Simulation summary

- CaPd3Ti4O12 [Im-3, cubic], (310) face, O termination above 2 Ti (out of Pd2Ti2) and O, from the bulk band edges: r2SCAN meta-GGA ionization potential 5.30 eV
- Ba2Si [Pnma, orthorhombic], (100) face, Ba termination above Ba, from the bulk band edges: HSE06 hybrid DFT electron affinity 1.54 eV
- CuPt-ordered InGaP2 [R3m], interstitial H, in the growth that favours it most: r²SCAN with HSE06 band edges E_form at the VBM (q = +1) 0.90 eV, E_form at the VBM (q = 0) 2.25 eV, E_form at the VBM (q = -1) 3.15 eV
- Sr2P2S6 [P2_1/c, monoclinic], substitutional Br on the S site (Br_S), site multiplicity 4, Wyckoff letter e, coordinates 0.36 0.5 0.26: HSE06 hybrid DFT (remark: further charges may be stable) (1-/1+) defect level above the top of the valence band 2.15 eV, (1-/1+) defect level below the bottom of the conduction band 2.12 eV
- Li2MgBr4 [Cmmm, orthorhombic], Mg-on-Li antisite defect (Mg_Li), in the growth environment that most promotes this defect: r²SCAN with HSE06 band edges (remark: further charges may be stable) ΔHf (EF = E_VBM + Eg/2) -0.62 eV
- Ag2Zn3F8 [C2/m, monoclinic], substitutional S on the F site (S_F), atomic position 4i: 0.1, 0, 0.67: HSE06 hybrid DFT (remark: further charges may be stable) (1-/0) defect level above the top of the valence band 1.48 eV, (1-/0) defect level below the bottom of the conduction band 2.11 eV
- CaSnO3 [R-3], (10-14) surface, ending in O over 2 O: r2SCAN meta-GGA surface energy γ 1.17 J/m^2
- YTiGe [I4/mmm, tetragonal], (101) face, a half layer of Ti termination above Y: r2SCAN meta-GGA vacuum work function 2.93 eV
- rutile SnO2, N–N defect pair (N_O–N_O): r2SCAN meta-GGA E_bind (N_O⁰ + N_O³⁺ → (N_O-N_O)³⁺, positive if bound) 3.38 eV, E_bind (N_O⁰ + N_O²⁺ → (N_O-N_O)²⁺, positive if bound) 2.57 eV, E_bind (N_O⁰ + N_O⁰ → (N_O-N_O)⁰, positive if bound) -0.01 eV, E_bind (N_O¹⁻ + N_O⁰ → (N_O-N_O)¹⁻, positive if bound) 0.12 eV, E_bind (N_O¹⁻ + N_O¹⁻ → (N_O-N_O)²⁻, positive if bound) -0.24 eV
- bridgmanite (MgSiO3), (120) face, O termination above O and MgO, from the bulk band edges: HSE06 hybrid DFT electron affinity 0.26 eV
- β-Ba3Y(BO3)3, (10-11) face, a half layer of YO2 termination above 2 O, from the bulk band edges: r2SCAN meta-GGA electron affinity 0.66 eV
- Ba0.892Sr0.108O [Fm-3m], random alloy: HSE06 hybrid DFT theoretical band gap 3.43 eV